Calculated properties

With r2SCAN meta-GGA, we obtain for BaInF5 (space group C2/c) a mean Ba Bader volume of 25.6 Å3, a mean In Bader volume of 11.4 Å3 and a mean F Bader volume of 17.7 Å3.